Computed values

We ran ωB97M-V/SMD//B3LYP-D4 with no outer waters on aqueous-phase [Cu(C₃H₄N₂)₃(H₂O)₂]2+ (square pyramidal, doublet, ligand bound by 3 ring N, protonated at ring N ×3; ligand, in any protonation state: imidazole) and found that its lowest Wiberg bond order from Cu to the ligand's ring N is 0.24, its highest Wiberg bond order from Cu to the ligand's ring N is 0.26, its lowest Wiberg index between copper and an aqua ligand is 0.05 and its max Wiberg BO for Cu–aqua bonds is 0.14.